r2SCAN run on a-InGaZnO₄ model prepared by cooling at 270 K/ps, O atom (bonded to 1 Ga and 2 Zn; to 1 In, 1 Ga and 2 Zn without the defect; 2.70 Å from the defect) at interstitial H (charge -1; as a hydroxyl; nearest metals Ga at 2.5 Å, Ga at 2.6 Å, Zn at 2.6 Å, Ga at 2.8 Å and Zn at 2.9 Å) (remark: such values missed their lab check; a learned potential made the glass; it may ionize in a larger cell; metals trap two of the electrons, and in HSE06 such forms are almost never as stable as charge +1) finished: quadrupole coupling C_Q of ¹⁷O = -3.36 MHz, field-gradient asymmetry η = 0.89